[PBEsol] orthorhombic Au5Ag [Amm2], neutral gold monovacancy (site 3 of 5), 36 atoms per supercell: mean density of states in a window of roughly ±0.4 eV centred on EF = 0.310 states/eV per atom